Relaxed structures from a DFT study of interstitial O near the interface of SiO2 on Si0.75Ge0.25(110) strained to Si

They can include metastable forms and reference structures, such as a clean host or a free molecule. Learned potentials proposed many of the starting structures, and made any amorphous part.

A periodic cell (Ge24H6O74Si128, charge -2), relaxed in r2SCAN:
232
Lattice="10.8886 0 0 0 11.5491 0 -0.1192 0.8476 31.2664" pbc="T T T"
Si 1.501 4.11 0.549
Si 1.484 0.333 0.621
Si 7.932 2.171 0.619
Si 7.964 6.082 0.633
Si 2.855 6.051 0.681
Si 1.454 7.912 0.658
Si 2.721 9.893 0.704
Si 6.627 0.227 0.845
Si 2.892 2.214 0.77
Si 6.673 4.141 0.822
Si 6.71 8.042 0.846
Si 8.069 9.945 0.811
Si 9.491 2.214 2.432
Si 0.001 0.315 2.504
Si 0.016 4.132 2.457
Si 9.489 6.033 2.463
Ge 0.004 7.963 2.569
Si 9.532 9.939 2.622
Si 4.018 6.057 2.711
Si 3.987 9.912 2.69
Si 5.341 0.259 2.773
Si 4.033 2.192 2.786
Ge 5.395 4.131 2.794
Ge 5.392 8 2.793
Si 8.154 2.208 4.435
Si 1.24 0.276 4.541
Si 1.275 4.168 4.499
Si 8.197 6.049 4.495
Si 6.778 0.304 4.61
Si 6.841 4.141 4.646
Si 2.655 6.061 4.603
Si 1.285 7.955 4.607
Ge 2.64 9.905 4.629
Ge 8.173 9.915 4.602
Ge 2.612 2.21 4.656
Si 6.821 7.953 4.673
Ge 9.465 2.155 6.435
Si 10.856 0.24 6.505
Ge 10.853 4.152 6.505
Si 4.077 6.059 6.496
Si 9.481 6.096 6.479
Si 10.847 7.992 6.548
Si 5.442 0.268 6.551
Ge 4.088 2.24 6.594
Si 5.488 4.181 6.565
Si 5.433 7.986 6.575
Si 4.076 9.911 6.555
Si 9.497 9.9 6.582
Si 8.114 2.159 8.388
Ge 1.305 0.274 8.5
Si 6.78 0.257 8.473
Si 2.683 2.207 8.515
Si 1.343 4.115 8.484
Si 6.777 4.083 8.532
Ge 2.692 6.08 8.454
Ge 8.123 6.053 8.45
Si 1.333 8.035 8.467
Si 6.757 8.001 8.529
Si 2.737 9.905 8.495
Si 8.142 9.901 8.515
Si 10.751 0.471 10.434
Si 0.022 4.123 10.417
Ge 5.3 4.144 10.423
Si 4.016 6.114 10.432
Ge 9.594 6.128 10.414
Si 0.019 8.098 10.423
Si 9.544 9.998 10.416
Ge 5.415 0.292 10.457
Si 3.966 2.199 10.464
Si 9.234 2.474 10.459
Si 5.42 7.985 10.483
Si 4.042 9.881 10.475
O 8.019 3.757 10.565
Si 7.054 3.987 12.031
Si 1.305 11.823 12.326
Si 2.673 2.178 12.419
Si 1.335 4.109 12.36
Ge 2.664 6.09 12.388
Ge 8.154 6.057 12.398
Si 1.303 8.048 12.411
Si 6.752 7.967 12.441
Si 2.696 9.93 12.425
Ge 8.165 9.863 12.375
Si 8.176 2.011 12.528
Si 6.752 11.757 12.454
Si 5.558 4.082 14.13
Si 4.11 2.225 14.29
Si 0.006 4.14 14.305
Ge 4.147 6.024 14.33
Si 9.534 6.062 14.326
Ge 9.564 2.167 14.399
Si -0.026 7.979 14.367
Si 5.42 8.027 14.393
Si 4.021 9.911 14.407
Si 9.484 9.858 14.379
Ge 0.055 11.744 14.374
Si 5.388 11.816 14.353
Si 2.799 2.164 16.235
Si 1.472 4.096 16.153
Si 6.706 4.09 16.189
Ge 8.074 6.035 16.215
Si 2.752 6.029 16.256
Si 8.083 9.905 16.271
Si 6.754 11.82 16.272
Ge 8.18 2.202 16.363
Ge 1.317 7.959 16.373
Si 6.7 8.013 16.384
Si 2.726 9.897 16.404
Si 1.39 11.828 16.353
Si 0.199 4.189 18.065
Si 9.521 5.931 18.066
Si 4.118 2.183 18.194
Si 9.675 2.322 18.232
Si 5.463 4.099 18.184
Si 4.05 5.977 18.196
Si 9.419 9.971 18.176
Si 5.449 11.792 18.222
Si 10.666 7.969 18.254
Si -0.015 11.808 18.265
Si 5.305 7.933 18.361
Si 4.018 9.956 18.397
H 3.204 2.187 19.38
O 8.646 5.5 19.412
O 8.729 2.752 19.526
O 6.426 4.07 19.541
O 1.05 4.34 19.497
O 3.133 5.977 19.574
O 8.532 10.113 19.576
O 6.427 11.746 19.563
O 0.865 11.579 19.651
O 6.123 7.661 19.804
O 3.139 10.247 19.787
Si 7.981 4.126 19.957
Si 1.926 5.34 20.423
Si 0.286 7.919 20.528
Si 7.426 10.865 20.467
Si 1.782 10.636 20.59
O 1.036 6.552 21.022
O 1.073 9.252 21.034
H 9.861 7.94 21.207
Si 6.121 8.191 21.319
O 6.655 9.718 21.322
O 8.152 4.178 21.545
O 8.087 11.889 21.536
O 2.515 4.511 21.677
O 4.639 8.216 22.001
O 1.987 11.457 21.968
O 6.992 7.22 22.31
O 3.124 2.106 22.613
O 4.973 3.995 22.604
Si 3.374 3.699 22.742
Si 7.707 0.834 23.021
O 6.621 2.021 23.04
Si 8.707 4.606 22.972
O 9.191 6.16 23.055
Si 2.102 0.981 23.161
O 9.962 3.706 23.42
Si 8.106 7.286 23.496
O 0.723 1.696 23.636
Si 6.096 3.421 23.635
Si 4.454 8.339 23.602
O 8.427 8.88 23.669
O 9.046 1.261 23.798
O 7.013 11.173 23.808
O 7.386 4.368 23.906
O 3.213 9.283 23.98
Si 10.221 2.293 24.17
O 4.124 6.867 24.218
O 2.938 4.074 24.27
O 5.823 8.926 24.257
Si 7.231 9.716 24.42
O 2.688 11.782 24.482
H 0.386 9.197 24.76
O 0.789 10.064 24.825
Si 2.387 10.265 24.969
O 5.333 3.269 25.069
O 7.815 6.875 25.06
Si 3.885 3.808 25.566
Si 3.609 6.706 25.75
O 10.138 2.563 25.776
O 2.005 6.974 25.844
O 7.596 9.922 25.983
O 10.29 7.183 26.112
O 9.086 4.908 26.331
O 3.995 5.242 26.322
Si 8.811 6.501 26.285
O 3.236 2.694 26.518
O 2.857 10.019 26.506
H 6.686 12.264 26.489
O 4.371 7.851 26.584
Si 9.464 3.458 26.946
Si 0.803 7.05 26.923
Si 6.77 10.896 27
O 5.3 10.289 27.175
Si 4.068 9.281 27.285
O 8.12 2.817 27.595
O 8.144 7.063 27.639
O 1.357 1.322 27.787
Si 2.635 2.291 27.95
O 0.867 5.763 27.869
O 1.011 8.314 27.891
O 10.467 3.596 28.211
O 7.47 10.882 28.455
O 9.853 12.04 28.544
O 2.165 3.643 28.713
O 9.68 9.44 28.701
O 3.73 1.494 28.837
Si 0.783 4.477 28.826
O 3.852 8.899 28.843
O 7.368 4.967 28.883
O 5.913 2.854 29.04
Si 7.438 3.368 28.965
Si 7.42 6.564 28.992
Si 0.527 12.138 28.962
O 5.914 7.164 29.068
Si 0.354 9.195 29.06
O 1.106 10.63 29.113
Si 8.928 10.821 29.1
Si 4.795 2.079 29.908
Si 4.763 8.003 29.853
O 8.292 2.922 30.277
O 8.314 6.983 30.285
O 0.653 1.346 30.385
O 0.542 4.89 30.366
O 0.473 8.528 30.52
O 3.775 6.994 30.645
O 8.865 10.911 30.702
O 5.525 0.921 30.763
H 3.536 10.758 30.82
O 3.99 3.067 30.9
H 5.605 5.038 30.948
O 5.518 9.016 30.853

A periodic cell (Ge24H6O74Si128, charge -2), relaxed in r2SCAN:
232
Lattice="10.8886 0 0 0 11.5491 0 -0.1192 0.8476 31.2664" pbc="T T T"
Si 1.499 4.127 0.543
Si 1.483 0.341 0.607
Si 7.922 2.181 0.583
Si 7.953 6.093 0.622
Si 1.439 7.926 0.637
Si 2.848 6.069 0.666
Si 2.716 9.9 0.676
Si 6.619 0.235 0.828
Si 2.888 2.227 0.757
Si 6.665 4.154 0.805
Si 6.704 8.058 0.839
Si 8.064 9.957 0.799
Si 9.496 2.229 2.358
Si 0.011 4.152 2.438
Si -0.005 0.327 2.485
Si 9.479 6.048 2.451
Ge -0.009 7.978 2.546
Si 9.529 9.955 2.603
Si 5.319 0.264 2.743
Si 4.008 6.08 2.695
Si 3.966 9.926 2.662
Si 4.027 2.202 2.771
Ge 5.376 4.152 2.771
Ge 5.382 8.023 2.784
Si 8.118 2.208 4.305
Si 1.212 0.297 4.536
Si 1.261 4.189 4.488
Si 8.193 6.065 4.487
Si 6.756 0.31 4.569
Ge 2.588 2.223 4.626
Si 6.837 4.151 4.615
Si 2.641 6.079 4.58
Si 1.26 7.958 4.593
Ge 2.607 9.911 4.603
Ge 8.17 9.926 4.591
Si 6.811 7.964 4.669
Ge 9.405 2.183 6.28
Si 5.392 0.228 6.495
Si 10.814 0.27 6.505
Ge 10.835 4.144 6.501
Si 5.409 4.173 6.49
Si 4.043 6.075 6.474
Si 9.486 6.101 6.461
Si 10.857 7.991 6.545
Si 4.029 9.872 6.535
Ge 4.05 2.212 6.574
Si 5.428 7.977 6.564
Si 9.501 9.899 6.573
Si 7.911 2.192 8.12
Si 6.694 4.148 8.423
Ge 8.124 6.053 8.432
Si 6.708 11.773 8.419
Ge 1.316 0.272 8.489
Si 2.697 2.211 8.539
Si 1.316 4.091 8.509
Ge 2.703 6.04 8.474
Si 1.33 8.002 8.475
Si 6.763 8.024 8.519
Si 2.728 9.88 8.488
Si 8.155 9.921 8.491
O 9.102 2.179 9.22
Ge 5.424 4.11 10.449
Ge 9.562 6.042 10.426
Si 4.09 6.083 10.436
Si 0.02 8.007 10.443
Si 9.533 9.912 10.423
Ge 5.422 11.818 10.434
Si 4.015 2.192 10.47
Si 0.111 4.137 10.53
Si 5.44 7.989 10.472
Si 4.044 9.869 10.458
Si 0.09 11.752 10.555
Si 9.759 2.176 10.707
Si 2.726 2.172 12.428
Si 8.157 2.169 12.405
Si 1.429 4.133 12.44
Si 6.803 4.073 12.414
Ge 8.147 6.041 12.404
Ge 2.753 6.096 12.401
Si 1.322 8.007 12.424
Si 6.749 7.977 12.445
Ge 8.174 9.881 12.399
Si 1.452 11.749 12.445
Si 6.791 11.823 12.406
Si 2.782 9.841 12.466
Si 4.101 2.145 14.335
Ge 9.56 2.196 14.32
Si 0.039 4.136 14.326
Si 5.456 4.055 14.338
Si 9.555 6.046 14.32
Si 5.45 11.786 14.349
Ge 4.149 6.067 14.382
Si -0.008 7.966 14.36
Si 5.487 8.017 14.437
Si 9.499 9.845 14.393
Si 4.071 9.876 14.449
Ge 0.05 11.746 14.388
Si 1.481 4.074 16.182
Ge 8.12 6.028 16.227
Si 2.795 2.14 16.283
Ge 8.224 2.163 16.332
Si 6.776 4.068 16.275
Si 2.742 6.015 16.297
Si 8.115 9.89 16.294
Si 6.777 11.794 16.288
Ge 1.323 7.958 16.385
Si 6.746 7.995 16.427
Si 2.737 9.901 16.414
Si 1.376 11.82 16.377
Si 0.217 4.169 18.095
Si 9.554 5.916 18.085
Si 4.13 2.158 18.228
Si 9.694 2.303 18.231
Si 5.463 4.084 18.229
Si 4.059 5.972 18.219
Si 9.44 9.95 18.201
Si 5.465 11.77 18.226
Si 10.693 7.952 18.287
Si -0.005 11.79 18.295
Si 5.322 7.926 18.366
Si 4.018 9.947 18.407
H 3.228 2.157 19.421
O 8.638 5.485 19.404
O 8.69 2.735 19.479
O 1.076 4.326 19.521
O 6.414 4.075 19.592
O 3.152 5.976 19.603
O 8.546 10.086 19.598
O 6.441 11.72 19.566
O 0.885 11.565 19.672
O 6.121 7.657 19.817
O 3.165 10.236 19.816
Si 7.983 4.112 19.961
Si 1.942 5.335 20.445
Si 7.439 10.849 20.48
Si 0.301 7.912 20.559
Si 1.804 10.625 20.614
O 1.045 6.54 21.046
O 1.095 9.242 21.06
H 9.879 7.941 21.239
Si 6.118 8.186 21.331
O 6.663 9.71 21.339
O 8.212 4.144 21.541
O 8.099 11.885 21.537
O 2.531 4.506 21.696
O 4.636 8.216 22.007
O 2.004 11.455 21.985
O 6.988 7.208 22.315
O 3.146 2.103 22.626
O 4.99 3.995 22.611
Si 3.393 3.696 22.757
Si 7.722 0.834 23.023
O 6.631 2.017 23.045
Si 8.733 4.602 22.972
O 9.198 6.162 23.047
Si 2.119 0.983 23.175
O 9.992 3.717 23.438
Si 8.108 7.28 23.494
O 0.741 1.7 23.644
Si 6.113 3.42 23.642
Si 4.453 8.34 23.609
O 8.429 8.873 23.668
O 9.062 1.271 23.789
O 7.033 11.172 23.811
O 7.405 4.365 23.895
O 3.209 9.281 23.987
Si 10.238 2.297 24.177
O 4.129 6.866 24.223
O 2.957 4.075 24.282
O 5.824 8.932 24.254
Si 7.236 9.713 24.42
O 2.701 11.784 24.495
H 0.37 9.216 24.782
O 0.786 10.079 24.817
Si 2.384 10.267 24.973
O 5.354 3.276 25.078
O 7.813 6.867 25.055
Si 3.905 3.812 25.577
O 10.146 2.56 25.782
Si 3.614 6.707 25.755
O 2.009 6.967 25.845
O 7.596 9.916 25.984
O 10.291 7.189 26.094
O 9.096 4.912 26.322
O 4.01 5.247 26.331
Si 8.815 6.503 26.279
O 3.25 2.695 26.521
O 2.845 10.019 26.51
H 6.692 12.265 26.468
O 4.372 7.86 26.582
Si 9.461 3.461 26.941
Si 0.8 7.052 26.914
Si 6.767 10.901 26.989
O 5.293 10.303 27.155
Si 4.065 9.29 27.28
O 8.103 2.827 27.567
O 8.151 7.07 27.631
O 1.345 1.332 27.77
Si 2.624 2.295 27.944
O 0.849 5.768 27.864
O 1.003 8.322 27.874
O 10.451 3.6 28.216
O 7.459 10.893 28.446
O 9.842 12.052 28.533
O 2.154 3.651 28.7
O 9.671 9.452 28.681
O 3.708 1.492 28.838
Si 0.771 4.483 28.822
O 3.85 8.915 28.838
Si 7.41 3.378 28.932
O 7.35 4.978 28.861
Si 0.517 12.149 28.95
O 5.883 2.869 29
Si 7.415 6.575 28.979
Si 0.344 9.205 29.042
O 5.911 7.181 29.051
O 1.095 10.64 29.097
Si 8.919 10.831 29.088
Si 4.762 8.016 29.844
Si 4.785 2.09 29.891
O 8.262 2.922 30.239
O 8.306 6.992 30.273
O 0.648 1.359 30.371
O 0.537 4.9 30.361
O 0.463 8.532 30.497
O 3.773 7.008 30.632
O 5.53 0.938 30.735
O 8.858 10.917 30.689
O 5.518 9.031 30.841
H 3.527 10.76 30.79
O 3.986 3.08 30.886
H 5.59 5.055 30.938

A periodic cell (Ge24H6O74Si128, charge +1, net moment 1 μB), relaxed in r2SCAN:
232
Lattice="10.8886 0 0 0 11.5491 0 -0.1192 0.8476 31.2664" pbc="T T T"
Si 1.485 4.104 0.521
Si 1.466 0.324 0.587
Si 7.906 2.156 0.561
Si 2.833 6.046 0.649
Si 7.932 6.068 0.611
Si 1.425 7.904 0.624
Si 2.875 2.204 0.739
Si 2.695 9.878 0.67
Si 6.6 0.214 0.811
Si 6.643 4.129 0.793
Si 6.685 8.035 0.828
Si 8.048 9.935 0.782
Si 9.478 2.206 2.342
Si -0.003 4.123 2.432
Si 9.461 6.024 2.441
Si 10.87 0.301 2.481
Ge 10.864 7.951 2.542
Si 9.507 9.931 2.599
Si 5.304 0.237 2.736
Si 3.987 6.059 2.686
Si 3.944 9.901 2.664
Si 4.006 2.183 2.763
Ge 5.359 4.127 2.761
Ge 5.368 7.993 2.782
Si 8.106 2.191 4.291
Si 1.198 0.274 4.533
Si 1.245 4.164 4.482
Si 8.176 6.039 4.473
Si 6.743 0.286 4.561
Ge 2.576 2.195 4.624
Si 6.814 4.135 4.604
Si 2.623 6.056 4.574
Si 1.244 7.947 4.579
Ge 2.599 9.887 4.607
Ge 8.16 9.903 4.585
Si 6.795 7.95 4.66
Ge 9.389 2.17 6.264
Si 9.475 6.087 6.449
Si 5.388 0.232 6.492
Si 10.808 0.257 6.508
Ge 10.825 4.121 6.494
Si 5.398 4.165 6.485
Si 4.027 6.068 6.474
Si 10.844 7.974 6.544
Si 4.028 9.882 6.531
Ge 4.032 2.211 6.567
Si 5.423 7.969 6.573
Si 9.489 9.894 6.566
Si 7.916 2.185 8.116
Si 6.703 0.227 8.415
Si 6.684 4.141 8.413
Ge 8.129 6.035 8.421
Ge 1.311 0.286 8.49
Si 2.697 2.213 8.537
Si 1.305 4.095 8.498
Ge 2.699 6.036 8.468
Si 1.323 8 8.478
Si 6.763 8.01 8.528
Si 2.722 9.88 8.501
Si 8.153 9.913 8.5
O 9.108 2.183 9.212
Ge 9.553 6.046 10.415
Si 4.083 6.085 10.427
Si 0.019 8.012 10.443
Si 9.527 9.918 10.435
Ge 5.422 11.815 10.444
Si 4.016 2.204 10.472
Si 0.113 4.137 10.537
Ge 5.432 4.112 10.451
Si 5.447 7.981 10.48
Si 4.044 9.867 10.473
Si 0.09 11.755 10.569
Si 9.755 2.185 10.699
Si 2.734 2.182 12.436
Si 8.168 2.188 12.413
Si 1.429 4.144 12.447
Si 6.809 4.097 12.414
Ge 2.759 6.096 12.402
Ge 8.161 6.051 12.406
Si 1.331 8.019 12.424
Si 6.763 7.994 12.448
Ge 8.187 9.892 12.409
Si 6.802 11.836 12.407
Si 2.782 9.858 12.469
Si 1.449 11.767 12.457
Si 4.106 2.172 14.339
Ge 9.562 2.22 14.333
Si 5.471 4.072 14.348
Si 0.051 4.156 14.345
Si 9.559 6.065 14.334
Si 5.461 11.816 14.343
Ge 4.164 6.084 14.379
Si 0.007 7.977 14.378
Si 5.499 8.03 14.443
Si 4.091 9.901 14.438
Si 9.516 9.866 14.401
Ge 0.057 11.773 14.4
Si 1.495 4.102 16.198
Ge 8.128 6.048 16.235
Si 2.814 2.165 16.291
Ge 8.239 2.19 16.343
Si 6.779 4.094 16.289
Si 2.765 6.037 16.29
Si 8.13 9.91 16.299
Si 6.796 11.825 16.277
Ge 1.337 7.974 16.393
Si 6.754 8.018 16.432
Si 2.75 9.917 16.411
Si 1.39 11.845 16.383
Si 0.231 4.194 18.117
Si 9.562 5.941 18.097
Si 4.147 2.179 18.242
Si 9.704 2.328 18.246
Si 4.066 5.996 18.23
Si 9.453 9.972 18.215
Si 5.488 11.796 18.232
Si 5.471 4.11 18.256
Si 10.707 7.976 18.29
Si 0.007 11.813 18.313
Si 5.33 7.944 18.391
Si 4.042 9.97 18.412
H 3.222 2.163 19.415
O 8.635 5.511 19.394
O 8.681 2.764 19.462
O 1.087 4.339 19.53
O 6.485 11.745 19.54
O 6.421 4.106 19.606
O 3.124 6.013 19.577
O 8.556 10.096 19.595
O 0.904 11.587 19.67
O 6.135 7.671 19.819
O 3.17 10.267 19.788
Si 7.992 4.141 19.982
Si 1.952 5.35 20.465
Si 7.452 10.866 20.491
Si 0.319 7.931 20.577
Si 1.824 10.651 20.624
O 1.123 9.258 21.045
O 1.045 6.551 21.051
H 9.879 7.97 21.215
Si 6.125 8.199 21.346
O 6.652 9.73 21.317
O 8.25 4.166 21.546
O 8.112 11.901 21.536
O 2.57 4.526 21.689
O 4.639 8.219 22.004
O 2.033 11.475 21.982
O 7.009 7.225 22.309
O 3.165 2.118 22.615
O 5.012 4.009 22.618
Si 3.418 3.708 22.766
Si 7.739 0.846 23.032
O 6.651 2.031 23.042
Si 8.756 4.618 22.992
O 9.212 6.181 23.055
Si 2.144 1.001 23.183
O 10.014 3.732 23.448
Si 8.116 7.294 23.506
O 0.764 1.715 23.642
Si 4.451 8.347 23.612
Si 6.13 3.427 23.653
O 8.433 8.887 23.68
O 9.087 1.28 23.78
O 7.048 11.183 23.811
O 7.422 4.374 23.9
O 3.206 9.288 23.982
Si 10.259 2.304 24.178
O 4.131 6.873 24.224
O 5.826 8.944 24.243
O 2.969 4.079 24.286
Si 7.236 9.725 24.43
O 2.724 11.792 24.496
H 0.349 9.26 24.796
O 0.785 10.114 24.798
Si 2.384 10.278 24.969
O 5.365 3.278 25.086
O 7.812 6.872 25.061
Si 3.915 3.816 25.584
O 10.157 2.557 25.784
Si 3.619 6.708 25.757
O 2.013 6.963 25.852
O 7.575 9.924 25.999
O 10.29 7.184 26.105
O 9.09 4.907 26.324
O 4.02 5.251 26.337
Si 8.815 6.499 26.279
H 6.674 0.725 26.493
O 3.251 2.703 26.531
O 2.828 10.014 26.51
O 4.375 7.863 26.587
Si 9.458 3.455 26.933
Si 0.802 7.042 26.915
Si 6.744 10.906 27.003
O 5.271 10.312 27.185
Si 4.05 9.289 27.28
O 8.097 2.82 27.559
O 8.147 7.054 27.638
O 1.335 1.32 27.771
Si 2.614 2.287 27.94
O 0.852 5.758 27.871
O 1 8.307 27.889
O 10.436 3.589 28.222
O 7.437 10.886 28.467
O 9.828 12.04 28.533
O 2.139 3.629 28.726
O 9.655 9.436 28.689
O 3.687 1.476 28.846
Si 0.759 4.469 28.814
O 3.828 8.903 28.843
Si 7.405 3.361 28.919
O 7.331 4.962 28.889
Si 0.502 12.135 28.939
O 5.883 2.84 29.013
Si 7.407 6.559 28.974
Si 0.328 9.192 29.04
O 5.908 7.173 29.07
O 1.079 10.628 29.12
Si 8.905 10.819 29.082
Si 4.743 8.002 29.833
Si 4.774 2.064 29.882
O 8.257 2.902 30.236
O 8.297 6.971 30.282
O 0.622 1.342 30.374
O 0.515 4.883 30.363
O 0.435 8.521 30.508
O 3.762 6.985 30.634
O 5.503 0.904 30.74
O 8.856 10.904 30.695
H 3.535 10.745 30.81
O 3.993 3.052 30.905
H 5.554 5.034 30.94
O 5.478 9.01 30.863

A periodic cell (Ge24H6O74Si128), relaxed in r2SCAN:
232
Lattice="10.8886 0 0 0 11.5491 0 -0.1192 0.8476 31.2664" pbc="T T T"
Si 1.512 4.1 0.541
Si 1.497 0.327 0.609
Si 7.934 2.163 0.625
Si 7.967 6.078 0.624
Si 1.466 7.902 0.644
Si 2.866 6.041 0.673
Si 2.729 9.885 0.691
Si 6.635 0.216 0.841
Si 2.904 2.206 0.765
Si 6.683 4.135 0.829
Si 6.715 8.037 0.835
Si 8.079 9.937 0.799
Si 9.497 2.205 2.445
Si 0.022 4.122 2.449
Si 0.01 0.309 2.495
Si 9.496 6.023 2.454
Ge 0.013 7.948 2.558
Si 9.549 9.93 2.609
Si 4.03 6.048 2.708
Si 3.991 9.906 2.68
Si 5.35 0.25 2.77
Si 4.047 2.184 2.781
Ge 5.406 4.124 2.805
Ge 5.398 7.996 2.786
Si 1.243 0.273 4.532
Si 8.168 2.199 4.459
Si 1.28 4.157 4.489
Si 8.206 6.046 4.486
Si 6.789 0.293 4.603
Ge 2.617 2.204 4.641
Si 2.668 6.044 4.599
Si 1.291 7.935 4.595
Ge 2.629 9.89 4.609
Ge 8.194 9.912 4.588
Si 6.861 4.132 4.654
Si 6.838 7.955 4.654
Si 5.413 0.235 6.512
Si 10.855 0.246 6.498
Ge 9.464 2.162 6.483
Ge -0.022 4.154 6.502
Si 4.112 6.062 6.481
Si 9.499 6.092 6.461
Si -0.025 7.983 6.541
Si 4.06 9.885 6.527
Ge 4.08 2.216 6.586
Si 5.489 4.152 6.562
Si 5.455 7.984 6.552
Si 9.514 9.893 6.57
Si 8.027 2.081 8.404
Si 1.404 4.171 8.441
Ge 8.157 6.048 8.436
Si 6.707 11.736 8.443
Ge 1.344 0.291 8.46
Si 2.709 2.241 8.53
Si 6.798 4.08 8.503
Ge 2.769 6.109 8.453
Si 1.345 8.031 8.463
Si 6.762 7.983 8.516
Si 2.743 9.897 8.483
Si 8.142 9.883 8.483
Si 9.227 1.913 10.401
Si 0.194 4.454 10.417
Si 4.103 6.097 10.43
Ge 9.597 6.268 10.393
Si 0.053 8.164 10.432
Si 9.495 9.958 10.413
Si -0.024 11.823 10.435
Ge 5.383 11.795 10.445
Si 4.017 2.202 10.464
O 9.858 3.4 10.494
Ge 5.425 4.12 10.457
Si 5.449 7.994 10.476
Si 4.021 9.85 10.467
Si 8.009 2.057 12.385
Si 2.689 2.212 12.395
Si 6.803 4.065 12.398
Si 1.414 4.185 12.389
Ge 8.171 6.032 12.364
Ge 2.747 6.138 12.385
Si 6.758 7.961 12.44
Si 1.319 8.059 12.421
Si 2.715 9.928 12.432
Ge 8.158 9.876 12.397
Si 1.344 11.833 12.366
Si 6.676 11.736 12.457
Ge 9.516 2.209 14.228
Si 4.06 2.179 14.31
Si 5.446 4.078 14.326
Si 0.009 4.156 14.274
Si 9.534 6.066 14.308
Ge 4.14 6.087 14.369
Si -0.025 7.984 14.363
Si 5.452 8.048 14.415
Si 4.008 9.9 14.426
Si 9.49 9.868 14.381
Ge 0.018 11.783 14.354
Si 5.368 11.798 14.381
Si 1.443 4.095 16.151
Ge 8.086 6.055 16.203
Si 2.774 2.173 16.265
Ge 8.217 2.201 16.268
Si 6.747 4.092 16.272
Si 2.724 6.029 16.273
Si 8.094 9.918 16.274
Si 1.354 11.848 16.343
Si 6.765 11.833 16.27
Ge 1.295 7.962 16.382
Si 6.713 8.029 16.405
Si 2.693 9.908 16.404
Si 0.19 4.199 18.079
Si 9.514 5.939 18.069
Si 4.11 2.181 18.218
Si 9.671 2.328 18.19
Si 5.442 4.107 18.242
Si 4.035 5.99 18.21
Si 9.419 9.975 18.186
Si 5.456 11.801 18.223
Si 10.659 7.971 18.27
Si -0.026 11.816 18.276
Si 5.296 7.945 18.37
Si 4.008 9.973 18.391
H 3.187 2.171 19.393
O 8.622 2.749 19.394
O 8.589 5.502 19.369
O 1.057 4.345 19.492
O 6.378 4.101 19.608
O 3.111 6 19.574
O 8.521 10.109 19.569
O 0.874 11.59 19.639
O 6.429 11.742 19.554
O 6.104 7.672 19.804
O 3.144 10.273 19.777
Si 7.958 4.124 19.948
Si 1.92 5.345 20.439
Si 0.284 7.927 20.548
Si 7.424 10.866 20.475
Si 1.788 10.651 20.596
O 1.016 6.55 21.026
O 1.087 9.258 21.015
H 9.852 7.967 21.205
Si 6.11 8.193 21.33
O 6.647 9.72 21.315
O 8.27 4.125 21.508
O 8.094 11.897 21.523
O 2.518 4.513 21.676
O 4.628 8.22 22
O 1.986 11.467 21.965
O 6.989 7.216 22.3
O 3.127 2.108 22.601
O 4.973 3.997 22.587
Si 3.378 3.699 22.746
Si 7.716 0.842 23.016
O 6.623 2.023 23.017
Si 8.741 4.606 22.956
O 9.195 6.168 23.018
Si 2.11 0.987 23.169
O 9.99 3.728 23.454
Si 8.107 7.28 23.489
O 0.732 1.7 23.639
Si 6.102 3.425 23.615
Si 4.448 8.342 23.607
O 8.423 8.874 23.662
O 9.054 1.284 23.778
O 7.391 4.38 23.846
O 7.032 11.175 23.798
O 3.204 9.281 23.982
Si 10.234 2.299 24.18
O 4.13 6.867 24.217
O 5.823 8.935 24.244
O 2.95 4.07 24.273
Si 7.233 9.718 24.417
O 2.701 11.782 24.479
H 0.364 9.226 24.835
O 0.788 10.087 24.828
O 7.83 6.857 25.05
Si 2.388 10.269 24.975
O 5.353 3.279 25.055
Si 3.906 3.809 25.566
O 10.146 2.543 25.788
Si 3.621 6.704 25.751
O 2.017 6.966 25.847
O 7.591 9.921 25.98
O 10.3 7.169 26.112
O 9.089 4.892 26.332
O 4.014 5.242 26.322
Si 8.822 6.486 26.28
O 3.264 2.692 26.521
O 2.86 10.018 26.51
H 6.684 12.264 26.488
O 4.383 7.853 26.582
Si 0.814 7.041 26.922
Si 9.474 3.446 26.951
Si 6.77 10.897 27
O 5.303 10.29 27.193
Si 4.072 9.278 27.285
O 8.133 2.807 27.61
O 8.152 7.048 27.634
O 1.375 1.316 27.786
Si 2.651 2.287 27.946
O 0.88 5.761 27.88
O 1.017 8.31 27.887
O 10.478 3.59 28.217
O 7.478 10.886 28.454
O 9.866 12.038 28.544
O 2.178 3.635 28.719
O 9.687 9.435 28.704
O 3.74 1.488 28.844
Si 0.796 4.469 28.823
O 3.852 8.887 28.844
O 7.382 4.959 28.914
Si 7.456 3.36 28.977
Si 7.433 6.558 28.988
Si 0.54 12.133 28.956
O 5.933 2.844 29.061
O 5.927 7.156 29.075
Si 0.361 9.19 29.054
O 1.114 10.625 29.125
Si 8.937 10.82 29.091
Si 4.77 7.995 29.845
Si 4.807 2.068 29.909
O 8.309 2.916 30.296
O 8.324 6.984 30.287
O 0.662 1.343 30.384
O 0.553 4.878 30.369
O 0.481 8.518 30.518
O 3.792 6.982 30.651
O 8.874 10.91 30.699
O 5.527 0.907 30.773
H 3.554 10.749 30.818
O 4.009 3.057 30.912
O 5.517 9.01 30.855
H 5.587 5.031 30.981
